Calculations on Lu-site Zr (site 2 of 3) in YLuO3 (Cm, No. 8) (1 in 6) with DFT (PBEsol) yield a calculated widest gap near the Fermi level of 3.619 eV and a calculated gap between filled and empty levels of 0.000 eV. Calculations on the neutral O self-interstitial in ZnMnAsO (P4/nmm, No. 129) (32-atom cell) with hybrid DFT (HSE06) (remark: doubtful) yield a net spin moment of the cell of 1.334 μB. Calculations on Cl substituting for Se in Al2TeSe4 (I4/m) (1 in 16) with DFT (r2SCAN) yield a lattice constant a of 7.784 Å, a lattice constant c of 6.315 Å, a mean distance from the doped site to its 2 nearest neighbours of 2.302 Å and a change in volume per atom of 1.718 %. Calculations on the (001) surface plane of Pt3Au2Cu4 (C2/m, No. 12) (15.6 Å film) with EAM (force field) yield a surface energy of 2.75 J/m2. Calculations on CaLa4Te5 (I4/m, No. 87) with MS-PBEl yield a density of states within about 0.4 eV of the Fermi level of 0.580 states/eV per atom. With DFT (r2SCAN), we obtain for the (10-11) surface plane of Rh2Co3 (R-3m, No. 166) (4.5 Å film) a density of states within about 0.2 eV of the Fermi level of 0.856 states/eV per atom, a spin polarisation near the Fermi level of -61.34 % and a largest spin moment on one atom of 2.212 μB. Calculations on the (10-10) surface plane of FeCo3Pd2 (P-3m1, No. 164) (9.1 Å film) with hybrid DFT (HSE06) yield a calculated band gap of 0.00 eV. With PET-OMat-S (machine-learned potential), we obtain for NbNi2Al (P63/mmc, No. 194) a shear modulus (Hill average) of 83.29 GPa, a Young's modulus (Hill average) of 215.5 GPa, an elastic constant C11 of 286.4 GPa, an elastic constant C12 of 119.6 GPa, an elastic constant C13 of 106.3 GPa and an elastic constant C33 of 329.3 GPa. With GAM, we obtain for a neutral Pd-on-Sn antisite in Pd8InSn2 (Immm) (33-atom cell, from the pure elements) (remark: doubtful: it includes the strain energy of another functional's geometry) a formation energy of 2.30 eV. With HSE12s, we obtain for P-site B (next to 4 Sc, 4 Ti and 1 Zr) in ScZrTi2P2 (I4mm, No. 107) (1 in 10) a density of states within about 0.4 eV of the Fermi level of 0.630 states/eV per atom. With r2SCAN+rVV10, we obtain for a neutral O vacancy (site 3 of 4) in CaPbTi2O6 (Amm2, No. 38) (30-atom cell, from the pure elements) a formation energy of 5.71 eV. Calculations on KLi2F3 (I4/mmm, No. 139) with DFT (PBEsol) yield a lowest optical phonon at the zone centre (negative if imaginary) of 87.50 cm⁻¹. With DFT (r2SCAN), we obtain for a neutral Hf vacancy in HfCu4Zn (F-43m, No. 216) (24-atom cell) a density of states within about 0.4 eV of the Fermi level of 0.426 states/eV per atom. With DFT (PBEsol), we obtain for KPrTe2 (R-3m, No. 166) a net magnetic moment of 0.50 μB/atom. With HISS, we obtain for the (11-20) surface plane of YNi4ZnSn2 (R-3m, No. 166) (6.3 Å film) (remark: doubtful: it includes the strain energy of another functional's geometry) a surface energy of 1.44 J/m2. Calculations on a neutral P vacancy (next to 2 Mo, 1 Nb and 3 Ta) in TaNbMoP3 (Cm, No. 8) (36-atom cell, from the pure elements) with OFR2 (remark: doubtful: it includes the strain energy of another functional's geometry) yield a formation energy of 4.16 eV. Calculations on Cu4Mg2SiGeSe4S4 (Amm2, No. 38) with DFT (r2SCAN) yield a mean electron effective mass of 0.24 m_e. Calculations on the (100) surface plane of InGa2P3 (C2, No. 5) (17.7 Å film) with HLE17 yield an electron affinity of 4.68 eV. Calculations on B-site Be in CdB2GeO6 (R-3, No. 148) (1 in 8) with DFT (PBEsol) yield a net spin moment of the cell of 0.998 μB and a largest spin moment on one atom of 0.135 μB. Calculations on RbKSe5 (Cm, No. 8) with hybrid DFT (HSE06) yield a formation energy of -0.62 eV/atom. Calculations on S substituting for Cl (2-fold site) in KMnCl3 (I4/mcm) (1 in 24) with hybrid DFT (HSE06) yield a substitution energy of 3.22 eV. Calculations on the (100) surface plane of CdHg2S3 (I-4m2, No. 119) (8.3 Å film) with vdW-DF2 yield an ionization energy of 5.99 eV. Calculations on the (101) surface of Mg2HfZn3 (P4/mmm) (12.0 Å film) with DFT (PBEsol) yield a calculated band gap of 0.00 eV. Calculations on Ge-site Mo in Ni2Ge (P63/mmc, No. 194) (1 in 12) with DFT (PBEsol) yield a density of states within about 0.4 eV of the Fermi level of 0.616 states/eV per atom.